DFT results

PBEsol run on La₂YScGa₄ in No. 123 finished: formation energy = -0.60 eV per atom
r2SCAN+rVV10 run on PtMo₂Se₂Te₄ in No. 187 finished: density = 7.679 g/cm³, mean distance to the nearest neighbour = 2.666 Å, lattice constant a = 3.557 Å, lattice constant c = 20.82 Å, mean distance from the Pt site to its 6 nearest neighbours = 2.545 Å